## B<sub>2</sub>NP (I-42d, No. 122), +2% axial strain in the [100] direction
M06-SX results
calculated E<sub>g</sub>: 3.19 eV

## ordered Si<sub>0.5</sub>Ge<sub>0.5</sub> (Fmmm, No. 69), at p = 2 GPa
HSE06 hybrid DFT results
calculated E<sub>g</sub>: 0.53 eV
experiment: Si0.5Ge0.5 (alloy, amorphous): optical gap 1.45 eV (film, hydrogenated a-Si,Ge:H, about 50 at.% Ge, glow discharge, Tauc plot)

## ScTiNi<sub>4</sub> (F-43m, No. 216)
HSE03 results
calculated E<sub>g</sub>: 0.00 eV

## NbRu<sub>2</sub>Zn (Fm-3m, No. 225), at p = 10 GPa
HSE06 hybrid DFT results
calculated E<sub>g</sub>: 0.00 eV